First-principles data

MgZnSe2 [R3m], Ga substituting for Zn, 1 in 7 | DFT-PBE | lattice parameter along the a axis 4.179 angstrom | length of lattice vector c 20.36 angstrom | ⟨d_NN⟩ (dopant site, 4-fold coordination) 2.619 angstrom | atomic volume change ΔΩ/Ω_0 1.690 %
Sb2OS2, sheet | DFT-r2SCAN | lattice parameter along the a axis 4.060 angstrom | cell length b 10.23 angstrom | average nearest-neighbor distance 2.275 angstrom | thickness between the outermost atoms 3.112 angstrom | average distance from Sb to its 3 nearest neighbors 2.365 angstrom
Cs2HF [R-3m], neutral Cu interstitial, 28-atom cell, from the pure elements | PET-OMat-S (machine-learned potential) | formation energy E_f 1.24 eV
SnPt2Se6 [R-3, rhombohedral] | DFT (LDA) | density of states within about 0.4 eV of the Fermi energy 0.191 states/eV per atom
Ge2N2O [Cmc21, orthorhombic], (010) slab, 8.8 Å film | PBE+D3(BJ) (remark: doubtful: it includes the strain energy of another functional's geometry) | surface energy γ 1.62 J m⁻²
FeCoNi [I4mm, tetragonal] | MACE-MPA-0 (machine-learned potential) | lowest q = 0 optical phonon frequency ν_opt (minus sign if imaginary) 133.9 cm^-1
MgAl2 [Cmmm], neutral B interstitial, 36-atom cell | DFT-r2SCAN | largest displacement magnitude among host-lattice atoms 0.235 angstrom
ordered Hf1.5Ti1.5N2O3 [Amm2, orthorhombic], Cl incorporated on the O sublattice (Cl_O) (next to 4 Ti), 16.7% Cl | r²SCAN+D3(BJ) | total magnetization of the cell 1 μ_B | maximum site-projected spin moment 0.615 μ_B
ordered SnS1.5Se0.5 [Cm, monoclinic], 2D slab, 1 layer | PBE+D3(BJ) (remark: doubtful) | CBM effective mass 0.36 m_0
ordered HfNI0.5Br0.5, Se incorporated on the Br sublattice (Se_Br) in a sheet, 1 in 4 | MACE-MPA-0 (machine-learned potential) | ΔE_sub 1.12 eV
Zr2As3P [Pm], Hf substituting for Zr (site 4 of 4), 12.5% Hf | DFT-PBEsol | density of states within about 0.4 eV of the Fermi energy 0.180 states/eV per atom
GaAlNP [P3m1], (11-20) surface, 3.5 Å film | MACE-MPA-0 (machine-learned potential) | surface energy γ 0.54 J m⁻²
PbSiGe2 [R3m], neutral H interstitial, 28-atom cell | DFT (LDA) | density of states within about 0.4 eV of the Fermi energy 0.217 states/eV per atom
Al4BiAs2Sb [R3m, rhombohedral], (11-20) slab, 8.5 Å film | MACE-MPA-0 (machine-learned potential) | surface energy γ 0.45 J m⁻²
ordered In0.5Ga0.5P0.5Sb0.5 [R3m, rhombohedral], (11-20) slab, 4.2 Å film | PBE+D3(BJ) | electron affinity 3.67 eV
Li2TaNbO6 [R3], Mn substituting for Li (site 1 of 2), 1 in 8 | DFT-PBEsol (remark: doubtful: the moment doesn't fit the electron count, so bands are partly filled on this k-mesh) | total magnetization of the cell 5.258 μ_B | maximum site-projected spin moment 4.303 μ_B
AlBN2 [Pmc21, orthorhombic], neutral H interstitial defect (H_i), 64-atom cell | DFT-r2SCAN | largest displacement magnitude among host-lattice atoms 0.704 angstrom
bcc Fe [Im-3m], (111) surface, 7.4 Å film | PET-OMat-S (machine-learned potential) | surface energy γ 2.77 J m⁻² [measured: Fe (δ, Im-3m): mean surface energy 2.08 J/m² (at the melting point)]
Ta5VC6 [C2/m], (100) surface, 13.2 Å film | DFT-PBE | density of states within about 0.2 eV of the Fermi energy 0.300 states/eV per atom
ordered LaB2O4Br0.5Cl0.5 [P1, triclinic] | MACE-MPA-0 (machine-learned potential) | aggregate shear-wave velocity V_S 2.742 km/s | Debye characteristic temperature from elastic data 375.2 K
rutile-type RuO2, P incorporated on the O sublattice (P_O), 1 in 16 | DFT-PBEsol | ΔE_sub 3.43 eV
ordered Mg0.25Zn0.75S0.75Te0.25 [P3m1, trigonal], Sb incorporated on the Te sublattice (Sb_Te), 1 in 4 | r²SCAN+D3(BJ)-ATM (remark: doubtful: it includes the strain energy of another functional's geometry) | ΔE_sub 1.29 eV
L10 FeNi [P4/mmm, tetragonal] | SCAN (remark: doubtful: it includes the strain energy of another functional's geometry) | mixing energy relative to Ni and Fe in the Fm-3m structure -252.3 meV per atom
MgPbSSe [R3m, rhombohedral] | DFT-PBE | cell volume per atom 23.9 Å³ per atom
Pd2Au [Cmcm, orthorhombic], (001) slab, 4.0 Å film | revPBE | calculated E_gap 0.00 eV
WSSe [P-3m1, trigonal], 2D slab, 1 layer | r²SCAN+D3(BJ) (remark: doubtful) | ionisation energy 5.97 eV
PbSnSTe [R3m, rhombohedral] | DFT-PBE | cell volume per atom 30.0 Å³ per atom
Ba2CuHgS4 [P4/mmm, tetragonal], neutral missing Hg atom (v_Hg), 32-atom cell, from the pure elements | DFT-PBEsol | formation energy E_f 1.28 eV
Li2N2S3O3 [C2, monoclinic] | DFT-PBE (remark: doubtful) | harmonic mean of the directional hole effective masses 1.602 m_0
beta-SbO2 [C2/c, monoclinic], (001) slab, 6.5 Å film | DFT-PBEsol | surface energy γ 1.23 J m⁻²
Fe2AlB2 MAB phase, (100) slab, 5.8 Å film | DFT-PBEsol | work function 4.82 eV
HfZrNi2Sn2 [R3m] | DFT-PBE (remark: without LO-TO splitting) | highest optical phonon frequency at Γ 223 cm^-1